We ran HSE06 on Sn2Si4C5Ge (Pmm2) and found that its calculated Eg is 0.00 eV. When WIr5Al4 (P4/mmm) is calculated with HSEsol, the calculated Eg is 0.00 eV. We ran WC on PdGaCl6 (P-1) and found that its calculated Eg is 0.00 eV. When Ba3Tb2O5Cl2 (I4/mmm) is calculated with HSE06, the calculated Eg is 3.52 eV. When FePdS2 (P-6m2) (at 16 GPa) is calculated with HISS, the calculated Eg is 0.00 eV. We ran HSE12s on La2AlInO6 (R-3) (on the lattice of La2ScAlO6) and found that its calculated Eg is 6.50 eV. When CHN5Te3 (Cc) is calculated with HSE06+D3(BJ), the calculated Eg is 0.00 eV. We ran DD-r2SCANH on Mg2LaTaO6 (R-3) and found that its calculated Eg is 6.83 eV. We ran HSE06 on ZrIr3B (Pm-3m) and found that its calculated Eg is 0.00 eV. We ran HSE06+D3 on C6H8B2Te4 (P-1) (at 0.5 GPa) and found that its calculated Eg is 2.17 eV. When Mg2CuGaSe4 (Aem2) is calculated with LAK, the calculated Eg is 1.30 eV. We ran BLYP on CuFe3PtNi (Pm) and found that its calculated Eg is 0.00 eV. When MgZnSiAl2 (I4mm) (on the lattice of MgZnGaAl2) is calculated with r2SCAN+SOC, the calculated Eg is 0.00 eV. When Pd6SbTe2 (I4mm) (-1% biaxial strain in the (001) plane) is calculated with HSE06, the calculated Eg is 0.00 eV. We ran SCAN on SrAuBi (P63/mmc) (on the lattice of CaAuBi) and found that its calculated Eg is 0.00 eV. When HfTi2B4 (Immm) is calculated with SCAN+rVV10, the calculated Eg is 0.00 eV. We ran r2SCAN-L on AuAg2Se2 (C2/m) (on the lattice of AuAg2S2) and found that its calculated Eg is 0.00 eV. When Sr2Pt3LiAs4 (P-4m2) is calculated with r²SCAN, the calculated Eg is 0.00 eV. When Ag2SiSe3 (Cc) is calculated with PBEsol+D3(BJ), the calculated Eg is 1.00 eV. When La2Zr2O7 pyrochlore is calculated with mBJ, the calculated Eg is 4.77 eV. When Hg2SiS4 (I-42m) is calculated with DD-RSH-CAM, the calculated Eg is 2.37 eV. We ran HSE06 on AlGaSb2O8 (Cm) and found that its calculated Eg is 3.63 eV. When MgZnGa2Al2O8 (Imm2) (-1% biaxial strain in the (001) plane) is calculated with HSE06, the calculated Eg is 5.49 eV. We ran HSE06 on RuFe3Zn4 (P4/mmm) (on the lattice of RuFe3Al4) (remark: doubtful: the cell isn't fully relaxed) and found that its calculated Eg is 0.00 eV.